{"compound": "InGaTe", "space_group": "#156", "system": "-2% uniaxial strain parallel to [0001]", "method": "GGA-PBEsol", "lowest optical-branch frequency at the BZ center (negative for an imaginary mode) [cm-1]": 74.96}
{"compound": "CsK2InCl6", "space_group": "R3", "method": "HSE06+BSE", "exciton binding energy (lowest direct state) [eV]": 1.991, "excitation energy of the lowest-lying bright excitonic state [eV]": 3.818, "589 nm refractive index with excitonic contributions included": 1.734}
{"compound": "ScPtPdZn", "space_group": "#119", "method": "MACE-MPA-0 (machine-learned potential)", "heat of formation [eV atom⁻¹]": -0.9}
{"compound": "BaNbBiO6", "space_group": "P312", "method": "PBEsol+U", "mean atomic volume [Å³/atom]": 16}